Computed values

Compound & Space group & System & Functional & Formation enthalpy [eV/atom] & observed \\
\hline
Ta2N & P-3m1 & no spin & r²SCAN & -0.91 & Ta2N (phase not stated): formation enthalpy = -270.9 kJ/mol (298 K) \\
Pt$_5$InTe$_2$ & I4/mmm & - & r²SCAN & -0.42 & - \\
Mg$_2$NiO$_4$ & Cmmm & - & r²SCAN & -2.17 & - \\
HfMoB$_2$ & Amm2 & - & r²SCAN & -0.77 & - \\